Simulation summary

Crystal & Symmetry & System & Method & Remark & Result \\
\hline
wurtzite AlN & P63mc & Pd_i & DFT-HSE06 & a lower state may be missing; this method missed its lab check on levels & PL band width W(300 K) for electron capture by the +1 state 0.65 eV \\
monoclinic HfO2 & P21/c & vanadium (V, which isn't a vacancy) on Hf's site & DFT-HSE06 & this method missed its lab check on levels & PL band width W(300 K) for electron capture by the 0 state 0.74 eV \\